First-principles data

Si: the Si(001) surface with 1 B, 2 P and 1 H added, structure 17d547
functional: DFT (r2SCAN)
ΔE vs. initial structure: -2.08 eV